Calculations on NH4At (Imm2) (-2% biaxial strain in the (001) plane) with DFT (PBEsol) yield an average volume per atom of 16.6 Å3/atom.